Formula & System & Functional & Remark & Result \\
\hline
amorphous HfO$_2$ with 6.7 OH/nm² & reaction [C6H6N]* + GaCl3 → Cl* + [C6H6N]GaCl2 at a full inhibitor layer of aniline (bound by aniline + OH* → C6H6N* + H2O; 4.2 per nm²), less one molecule per cell,, 1.19 nm² cell & ωB97M-V//r2SCAN+rVV10 & not checked against measurements; in the adsorbed product the ligand only bridges to the surface; one patch of a glass that a learned potential made & reaction energy from the separated reactants to the adsorbed products -1.12 eV \\
α-cristobalite SiO$_2$(101) with 4.9 Q³ silanols per nm² & bis(cyclopentadienyl)ruthenium adsorbed, 1.63 nm² cell & transition-state theory on HSE06-D3(BJ)//r2SCAN+rVV10 & not checked against measurements & Arrhenius activation energy E$_a$,des for desorption of the intact molecule, T = 250 °C 0.76 eV; log10 of the first-order rate constant for molecular desorption in s⁻¹ at 150 °C 7.4; log10 of the first-order rate constant for molecular desorption in s⁻¹ at 250 °C 9.2; log10 of the first-order rate constant for molecular desorption in s⁻¹ at 350 °C 10.3; log10 of the first-order rate constant for molecular desorption in s⁻¹ at 450 °C 11.2 \\
pristine Ru(0001) & reaction Ru(tmm)(CO)3 → C7H5O3Ru* + H* (by C-H scission; Ru(tmm)(CO)3 = tricarbonyl(trimethylenemethane)ruthenium) at a full inhibitor layer of 1-hexene (bound by BuCHCH2 → C6H11* + ½ H2; 4.4 per nm²), 1.57 nm² cell & r2SCAN+rVV10 & not checked against measurements; an unconfirmed saddle; the inhibitors move aside, over an unknown barrier & saddle-point energy relative to the isolated reactants 1.59 eV; surface reaction barrier starting from the adsorbed state 2.14 eV; shift of the transition-state energy by the inhibitor, inhibited less uninhibited surface, each at its best site 5.22 eV \\
pristine W(110) & triisobutylaluminium adsorbed on a full inhibitor layer of (dimethylamino)trimethylsilane (bound by SiMe3(NMe2) → SiC5H14N* + ½ H2; 2.0 per nm²), less one molecule per cell,, 1.48 nm² cell, gas at 10 Pa & transition-state theory on rev-vdW-DF2//r2SCAN+rVV10 & not checked against measurements; with estimated vibrations & log10(θ) at adsorption-desorption equilibrium for the intact molecule, 250 °C, reactions ignored -0.1 \\
bare Cu(111) & reaction HfCp2Me2 → Hf(C5H5)2Me* + Me* (HfCp2Me2 = bis(cyclopentadienyl)dimethylhafnium) at a full inhibitor layer of 3-hexyne (bound by hexyne → C6H9* + ½ H2; 2.7 per nm²), 1.48 nm² cell & r2SCAN+rVV10 & not checked against measurements; a product has no bond to the surface, and might desorb; the inhibitors move aside, over an unknown barrier & reaction energy from the separated reactants to the adsorbed products 0.82 eV \\
amorphous Al2O3 with 7.2 OH per nm² & reaction O-[C6H12BO2]* + MoCl5 → O-MoCl4* + [C6H12BO2]Cl at a full inhibitor layer of pinacolborane (bound by HBpin + H* → BC6H12O2* + H2; 2.7 per nm²), 1.11 nm² cell & r2SCAN+rVV10 & one patch of a glass that a learned potential made; the slab has a lower form & q$_B$(reacting B, TS) from Bader charge analysis 2.31 e; q$_B$(reacting Mo, TS) from Bader charge analysis 2.19 e \\
wurtzite CoO(0001) with 5.7 bridging OH per nm² (a model of native cobalt oxide) & reaction [C4H10O3P]* + Ru(tmm)(CO)3 → [C4H10O3P]Ru(tmm)(CO)2* + CO (Ru(tmm)(CO)3 = tricarbonyl(trimethylenemethane)ruthenium) at a full inhibitor layer of butylphosphonic acid (bound by BuPO3H2 → PC4H10O3* + H*; 2.8 per nm²), 1.40 nm² cell, gas at 10 Pa & transition-state theory on HSE06-D3(BJ)//r2SCAN+rVV10 & not checked against measurements; an unconfirmed saddle; with estimated vibrations & log10 of the site-normalized net reaction rate in s⁻¹ at 150 °C, with competing channels neglected -16.5; log10 of the site-normalized net reaction rate in s⁻¹ at 250 °C, with competing channels neglected -13.5; log10 of the site-normalized net reaction rate in s⁻¹ at 350 °C, with competing channels neglected -11.4 \\
Mo(110), with half a layer of O in threefold hollows (2×1) & reaction MoCl5 → MoCl4* + Cl* at a full inhibitor layer of butanethiol (bound by BuSH → C4H9S* + ½ H2; 5.0 per nm²), 1.82 nm² cell, gas at 10 Pa & transition-state theory on rev-vdW-DF2//r2SCAN+rVV10 & not checked against measurements; each molecule is taken to wait as the bound ion; from a constrained structure, not a true saddle; includes a rearrangement of the surface; the adsorbed precursor is ionized, so this holds only at about one per cell; the product can fall back, so it assumes a further step that takes 1 s; with estimated vibrations & log10 of the site-normalized net reaction rate in s⁻¹ at 250 °C, with competing channels neglected -15.4; log10 of the site-normalized net reaction rate in s⁻¹ at 400 °C, with competing channels neglected -12.2; log10 of the site-normalized net reaction rate in s⁻¹ at 550 °C, with competing channels neglected -11.7 \\
bare CoSi2(111), ending in a Si-Co-Si trilayer & MoO2Cl2 adsorbed on a full inhibitor layer of aniline (bound by aniline → C6H6N* + H*; 3.6 per nm²), 1.10 nm² cell & transition-state theory on rev-vdW-DF2//r2SCAN+rVV10 & not checked against measurements; with estimated vibrations & log10 of the first-order rate constant for molecular desorption in s⁻¹ at 250 °C 12.8 \\
NiAl(110) (clean surface) & bis(ethylcyclopentadienyl)ruthenium adsorbed, 0.92 nm² cell, gas at 10 Pa & transition-state theory on optB88-vdW//r2SCAN+rVV10 & not checked against measurements; crowded by its periodic images & log10(θ) at adsorption-desorption equilibrium for the intact molecule, 250 °C, reactions ignored -3.1 \\
bare C54-TiSi2(001) & H2O adsorbed on a full inhibitor layer of butanethiol (bound by BuSH → C4H9S* + H*; 5.1 per nm²), 1.57 nm² cell & RPBE//r2SCAN+rVV10 & r2SCAN+rVV10 missed its lab check on layers' densities and losses; the slab has a lower form & adsorption energy for molecular (undissociated) adsorption, negative if favourable 0.28 eV \\
hydroxylated m-ZrO$_2$($\bar{1}$11) surface (4.5 bridging OH/nm²) & reaction O-[C3H9Si]* + HfCl4 → O-HfCl3* + [C3H9Si]Cl at a full inhibitor layer of (dimethylamino)trimethylsilane (bound by SiMe3(NMe2) + H* → SiC3H9* + C2H7N; 3.0 per nm²), 1.33 nm² cell, gas at 10 Pa & transition-state theory on HSE06-D3(BJ)//r2SCAN+rVV10 & not checked against measurements; from a constrained structure, not a true saddle; the top may be a constrained point on the way into the layer; with estimated vibrations & Arrhenius parameter E$_a$ for the rate constant from the adsorbed state at 250 °C 0.78 eV; log k (base 10, k in s⁻¹) for the surface reaction from the adsorbed state at 250 °C 3.0; log10 of the probability of reaction per gas-surface collision at 250 °C -10.0 \\
TiN(100) (clean surface) & reaction [C6H6N]* + TiBr4 → Br* + [C6H6N]TiBr3 at a full inhibitor layer of aniline (bound by aniline → C6H6N* + ½ H2; 4.5 per nm²), 1.78 nm² cell, gas at 10 Pa & transition-state theory on r2SCAN+rVV10 & not checked against measurements; with estimated vibrations & Arrhenius parameter E$_a$ for the rate constant from the adsorbed state at 400 °C 1.91 eV; lg(A/s⁻¹) for the forward reaction of the adsorbed reactant, T = 400 °C 12.0; log k (base 10, k in s⁻¹) for the surface reaction from the adsorbed state at 400 °C -2.2; log10 of the probability of reaction per gas-surface collision at 400 °C -16.6 \\
bare TiN(100) versus amorphous Si3N4 with 4.3 NH2 and 4.3 NH per nm² & initial uptake of (ethylcyclopentadienyl)(pyrrolyl)ruthenium with no inhibitor, precursor at 10 Pa & transition-state theory on rev-vdW-DF2//r2SCAN+rVV10 (no better than guessing on published processes) & this method missed its lab check on sticking probabilities; first steps on ideal surfaces, not a film's selectivity; one patch of a glass that a learned potential made; the slab has a lower form; this approach missed its lab check on selectivity; uptake on Si3N4 may be too high; uptake on TiN(100) may be too high & log10(rate on TiN(100) / rate on Si$_3$N$_4$) at 150 °C 9.0; log10(rate on TiN(100) / rate on Si$_3$N$_4$) at 250 °C 7.4; log10(rate on TiN(100) / rate on Si$_3$N$_4$) at 350 °C 6.3 \\
H-passivated Si(100)-2×1 with each dimer atom bonded to one H & reaction Hf(OiPr)4 → HfC12H28O4(H)* (in which the surface's Si-H bond parts, with what it took from the surface in brackets; Hf(OiPr)4 = tetraisopropoxohafnium), 2.36 nm² cell & ωB97M-V//r2SCAN+rVV10 & r2SCAN+rVV10 missed its lab check on barriers & surface reaction barrier starting from the adsorbed state 0.97 eV; saddle-point energy relative to the isolated reactants 0.06 eV \\
pristine Ir(111) & reaction HfCp(NMe2)3 → C11H22HfN3* + H* (by C-H scission; HfCp(NMe2)3 = (cyclopentadienyl)tris(dimethylamido)hafnium), 1.02 nm² cell & RPBE//r2SCAN+rVV10 & r2SCAN+rVV10 missed its lab check on barriers; crowded by its periodic images & saddle-point energy relative to the isolated reactants 1.25 eV \\